{"formula": "PtSi2", "sg": "Cmce", "xc": "r2SCAN meta-GGA", "mean Bader basin volume V_Bader of Pt [Å³]": 21.2, "mean Bader basin volume V_Bader of Si [Å³]": 12.6}